First-principles data

Within transition-state theory on r2SCAN+rVV10, the reaction O-H* + B2H6 → O-B2H5* + H2 on dehydrated amorphous SiO2 with 1.4 free OH groups per nm² and strained, exposed Si atoms (1.45 nm² supercell, gas pressure 10 Pa) (remark: this method missed its lab check on sticking probabilities; one patch of a glass that a learned potential made; other bonds change too; the slab has a lower form; with estimated vibrations) is found to have a log10 of the net rate per site in s⁻¹, ignoring competing reactions (150 °C) of -7.8, a log10 of the net rate per site in s⁻¹, ignoring competing reactions (250 °C) of -6.1, a log10 of the net rate per site in s⁻¹, ignoring competing reactions (350 °C) of -4.9 and a log10 of the net rate per site in s⁻¹, ignoring competing reactions (450 °C) of -4.0.
Within HISS, the Ga_C defect in diamond (carbon) (overall spin moment 2 μB when the defect charge is +1, 1 μB when it is 0) is found to have a mass-weighted displacement ΔQ between the charge states (+1/0) of 0.63 amu^½ Å and a largest displacement of an atom between the charge states (+1/0) of 0.06 Å.
Within rev-vdW-DF2, the transition state for diffusion of H into the Si-terminated C54-TiSi2(111) surface (axes a < b < c, 1.5 H atoms/nm², between its most stable site on the surface and that up to 2.15 Å deep) (remark: the clean surface is partly reconstructed) is found to have a vibrational frequency of H in the fixed host (lower of two modes across the path) of 1189 cm⁻¹ and a vibrational frequency of H in the fixed host (higher of two modes across the path) of 1584 cm⁻¹.
Within GGA-PBEsol, half-Heusler MgCuSn (relaxed using the r2SCAN functional) is found to have a mean Fermi velocity of 10.7 ×10⁵ m/s.
the surface reaction CH3NCH(ad) → CH3N(ad) + CH(ad) on Si-terminated MoSi2(10-11) (hexagonal phase) was studied in harmonic transition-state theory on RPBE//rev-vdW-DF2 (remark: the barrier may be too low, as DFT didn't follow the whole path), where its log10 of the forward rate constant in s⁻¹ (200 °C) equals 1.4, its log10 of the forward rate constant in s⁻¹ (300 °C) equals 3.5, its log10 of the forward rate constant in s⁻¹ (400 °C) equals 5.0 and its log10 of the backward rate constant in s⁻¹ (300 °C, per site at unit coverages) equals -0.6.
substrate-free 1L 2H-MoSe2 containing an intralayer Se interstitial was studied in rev-vdW-DF2 (remark: the same atoms are lower as another defect; such values missed their lab check), where its transition level above valence band (+2/+1) equals -0.34 eV, its transition level below conduction band (+2/+1) equals 1.83 eV, its transition level relative to the vacuum level (+2/+1) equals -5.87 eV, its transition level above valence band (+1/0) equals 0.48 eV, its transition level below conduction band (+1/0) equals 1.01 eV and its transition level relative to the vacuum level (+1/0) equals -5.05 eV.
H atom transfer from adsorbed RuHF4 to the Al-terminated RuAl(100) surface, leaving RuF4* was studied in harmonic transition-state theory on RPBE//rev-vdW-DF2, where its log10 of the forward rate constant in s⁻¹ (200 °C) equals 5.9, its log10 of the forward rate constant in s⁻¹ (300 °C) equals 7.2, its log10 of the forward rate constant in s⁻¹ (400 °C) equals 8.0 and its log10 of the backward rate constant in s⁻¹ (300 °C, per site at unit coverages) equals 4.5.
Within LAK + Boltzmann transport with a constant relaxation time, LiHg3 (space group P63/mmc) (r2SCAN structure) (remark: the same calculation in r2SCAN missed its lab check on Hall coefficients for a constant mean free path) is found to have an ordinary weak-field Hall coefficient at 295 K (negative if electron-like) (field along a) of -2.05 ×10⁻¹⁰ m³/C, an ordinary weak-field Hall coefficient at 295 K (negative if electron-like) (field along c) of -2.41 ×10⁻¹⁰ m³/C and an ordinary weak-field Hall coefficient at 295 K (negative if electron-like) (averaged over directions) of -2.17 ×10⁻¹⁰ m³/C.
Within r²SCAN, an O atom (bonded to 2 In and 2 Zn; 3.39 Å from the defect) at interstitial H (charge -1; as H on metal; nearest metals In at 1.9 Å, In at 1.9 Å, In at 3.1 Å, Zn at 3.1 Å and Zn at 3.2 Å) in amorphous In-Zn-O with In:Zn = 1:2 (remark: such values missed their lab check; a learned potential made the glass; usually not the lowest form at this charge) is found to have a quadrupole coupling C_Q of ¹⁷O of 1.91 MHz and a field-gradient asymmetry η of 0.61.
Within rev-vdW-DF2, the band of the bend of NH bonded to two Si (one mode per cell) at the reacting site after the step N-H* + Hf(OMe)4 → N-Hf(OMe)3* + MeOH on β-Si3N4(0001) with 6.0 NH2 and 6.0 NH per nm² (1.5 nm² cell) (remark: not checked against measurements; the product may have lower forms) is found to have an infrared intensity (per cell, field normal to the surface) of 12 km/mol.
Within r2SCAN+rVV10, Pca2₁ ZrO2 ((001)-oriented film, +1% biaxial strain) is found to have a volume per cation site of 34.37 Å³, a mean polar displacement of the anions from their fluorite sites of 0.277 Å and a mean in-plane stress (positive if tensile) of 4.3 GPa.
HCl-modified wurtzite ZnO(10-10) (6.0 molecules/nm² adsorbed on the clean surface) (in-plane supercell area: 1.34 nm2) was studied in rev-vdW-DF2//r2SCAN+rVV10, where its shift of the vacuum level from the unmodified surface (against the potential deep in the slab) equals 1.28 eV.
Within r²SCAN, an interstitial O2 molecule in amorphous In2O3 (charge -1, as a superoxide ion, with O bonded to no metal, and O bonded to In at 2.27 Å, In at 2.46 Å) (remark: a learned potential made the glass; in a larger cell the conduction band may take its electrons) is found to have a O-O bond length of 1.330 Å, a highest harmonic wavenumber of the defect's atoms, with the host held of 1160 cm-1 and a mean Bader charge of that O of -0.40 e.
Within BEEF-vdW on rescaled rev-vdW-DF2 geometries, substitutional Mg on one Si site 4.1 Å below the Si-terminated NbSi2(10-12) surface (remark: the same calculation in rev-vdW-DF2 missed its lab check on pure metals) is found to have a substitution energy (Mg taken from solid Mg, Si returned to solid Si) of 1.65 eV.
Within r²SCAN, 3C-SiC (F-43m) containing 1.5×10²¹ cm⁻³ of substitutional Bi_Si (3.12% of the Si sublattice) (periodic dopant array, charge state q = 0, cell fixed to the undoped r2SCAN lattice, local symmetry -43m) (remark: not checked against measurements) is found to have a mean nearest-neighbor distance of Bi of 2.135 Å, a displacement of Bi from the lattice site of 0.00 Å and a mean nearest-neighbor distance of the replaced atom in the undoped host of 1.887 Å.
Within RPBE ΔSCF on r2SCAN+rVV10 geometries, a surface Ta atom (bonded to 5 N, and to P of the adsorbate; 0.6 Å below the adsorbate-free surface's top heavy atom) beside intact adsorbed PH3 on bare cubic TaN(100), distorted (coverage 0.65 per nm²) (remark: its lab check passed, but had no case like this; the thin slab distorts; the surface is metastable, as it has a lower form; the slab is probably too thin, so it may be 0.4 eV off; its calibration, in a metal, may not carry over) is found to have a core-level Ta 4f7/2 binding energy (from the Fermi level, calibrated to one measured line) of 23.67 eV.
the gas-phase abstraction MoO2Cl2 + H → MoO2Cl + HCl was studied in r2SCAN-D4//ωB97X-D3(BJ) (remark: the same calculation in ωB97M-V missed its lab check on activation energies; the saddle lies below the separated products; a lower saddle may exist), where its activation enthalpy at 298 K (from separated reactants, doublet path) equals -6.6 kJ/mol.
Within r²SCAN, tetragonal (P42/nmc) Hf0.5Zr0.5O2 with Se on 3.12% of the anion sites (fully relaxed, single Hf16Zr16O62Se2 SQS) (remark: not checked against measurements; the tetragonal cell is distorted, and is tetragonal only on average) is found to have a mean optical permittivity of 5.06.
Within HSE06 ΔSCF on r2SCAN+rVV10 geometries, a Zr atom (bonded to 4 Cl, and to 3 N of the surface) of intact adsorbed ZrCl4 on AlN(0001), with NH2 on three in four of the top Al atoms and NH3 on the rest (coverage 1.00 per nm²) (remark: its lab check passed, but had no case like this; the slab has an unscreened polarization field; the slab's own field lowers the top's lines by roughly 0.55 eV against the substrate's; its calibration, in a metal, may not carry over; less sure for a transition metal in a compound) is found to have a core-level Zr 3d5/2 binding energy (from the vacuum level of the adsorbate-free surface, calibrated to one measured line) of 185.41 eV.
Within transition-state theory on optB88-vdW//r2SCAN+rVV10, bis(cyclopentadienyl)dihydridomolybdenum adsorbed on a full inhibitor layer of acetylacetone (enol) (bound by Hacac → C5H7O2* + ½ H2; 3.3 per nm²) on Mo (110), bare (1.54 nm² supercell, gas pressure 10 Pa) (remark: not checked against measurements; with estimated vibrations) is found to have a log10 of the equilibrium fractional coverage by the intact molecule, ignoring reactions (250 °C) of -6.9.
Within r2SCAN ΔSCF on HSE06 geometries, a Ga atom (bonded to 4 O at 1.83 to 1.90 Å; 2.4 Å from the defect's centre; 6.0 Å into the amorphous InGaZnO4 from the interface) at an O vacancy with added H (charge +3; 6.3 Å into the amorphous InGaZnO4 from the interface) in a stack of all-amorphous SiO2-on-InGaZnO4 stack (remark: atoms' shifts narrowly missed their lab check; one small model of the interface; includes a wider rearrangement of the stack; atoms move off their sites; the passivant doesn't stay bonded at the defect) is found to have a core-level Ga 2p binding-energy shift (relative to the mean line inside the amorphous InGaZnO4 without the defect) of 0.62 eV.
the reaction CCl2Br2⁺(g, rearranged) → CClBr2⁺(g) + Cl(g) was studied in ωB97M-V//ωB97X-D3(BJ) (remark: not checked against measurements; the ion is at best metastable), where its dissociation energy at 0 K equals 0.61 eV.
Within PBE0-D3(BJ)//ωB97X-D3(BJ), the gas-phase dissociative ionization e⁻ + Si2HCl5 → SiCl3SiHCl⁺ (rearranged) + Cl + 2 e⁻ (parent molecule: pentachlorodisilane) (remark: not checked against measurements) is found to have a thermochemical threshold energy at 0 K of 12.06 eV.
Hf0.5Zr0.5O2 (monoclinic, P21/c) (+2% biaxial strain relative to the polar phase's (101) plane, lowest-energy orientation for this phase, one Hf16Zr16O64 SQS cell) was studied in HSE06 on r2SCAN+rVV10 geometries (remark: not checked against measurements), where its theoretical band gap equals 5.77 eV.
The Mo_i defect in boron carbide (B4C) (space group Cm) was studied in DD-RSH-CAM (remark: a lower state may be missing; this method missed its lab check), where its highest stable charge equals 2 e.
The Ge_Si defect in disilicon dinitride oxide (Si2N2O) (space group Cmc21) (charge -1, spin 1/2, about C1 symmetry, nucleus: Si with 1 O at 1.61 Å and 3 N at 1.73 to 1.75 Å, 2.99 Å from the atom with the most spin) was studied in r2SCAN on HSE06 geometries (remark: this charge is never the stable one; the isotropic part lacks core polarization), where its isotropic ²⁹Si hyperfine coupling a equals 10.5 MHz and its axial ²⁹Si hyperfine coupling b (A∥ = a + 2b) equals -0.98 MHz.
Within r2SCAN+rVV10, a slab model of the monoclinic HfO2 (101) surface (P21/c, free-standing, 3 cation layers) (adsorbate-free) (remark: not checked against measurements; the film left that phase as it relaxed, and what it became depends on the search) is found to have a spacing between cation layers 1 and 2 (counted from the surface, mean of both faces) of 1.498 Å.
the gas-phase electron–CF3OH collision process yielding the CF2OH⁺ fragment ion, a neutral F atom and 2 free electrons (parent molecule: trifluoromethanol) was studied in B2GP-PLYP-D3(BJ)//ωB97X-D3(BJ) (remark: this method's mean absolute error is over its lab check's limit), where its thermochemical threshold energy at 0 K equals 13.15 eV.
Within rev-vdW-DF2, CH3C(CH)NH2 adsorbed on Co(0001) is found to have a net Bader charge on the adsorbate of -0.44 e, a work function change on adsorption (one adsorbate per 0.85 nm²) of -1.22 eV and a highest harmonic wavenumber of the adsorbate of 3396 cm-1.
Within HSE06 + transition-state theory with a kT/h prefactor, missing O atom near the interface of amorphous HfO2 with amorphous In2O3 (0.6 Å into the amorphous In2O3 from interface 1, total charge +2, reaction: H in the O vacancy + H on a nearby anion → the vacancy + H2) (remark: one path at one site in one model; the reactants have a lower arrangement; not checked against measurements) is found to have a log10 of the zero-point-corrected forward rate per second (at 125 °C) of 4.4 and a log10 of the zero-point-corrected forward rate per second (at 400 °C) of 8.1.
Within r2SCAN + T-matrix and Boltzmann transport, the C_Be defect in wurtzite beryllium oxide (space group P63mc) (C shifted off its lattice site (interstitial-like, adjacent vacancy), net defect charge -4, no phonon scattering by carriers, direction-averaged) (remark: this method missed its lab check on dopants that give free carriers; the defect's scattering is probably a little low) is found to have a threshold defect concentration (lowering the lattice thermal conductivity at 300 K by 10%) of 2.7e+18 cm⁻³ and a threshold defect concentration (lowering the lattice thermal conductivity at 300 K by 50%) of 2.9e+19 cm⁻³.
Within r2SCAN+rVV10//rev-vdW-DF2, CH3F adsorbed on Si-terminated CoSi2(111) (remark: the same calculation in rev-vdW-DF2 missed its lab check on binding energies) is found to have a harmonic free energy of adsorption at 10 Pa (200 °C) of 0.76 eV, a harmonic free energy of adsorption at 10 Pa (300 °C) of 0.94 eV and a harmonic free energy of adsorption at 10 Pa (400 °C) of 1.12 eV.